{"formula": "Cu₂HfSi₂", "sg": "I4/mmm, no. 139", "case": "substitutional Zn on the Si site, 1/10 substitution", "xc": "HSE12s", "DOS near E_F (about ±0.4 eV) [states/eV per atom]": 0.181}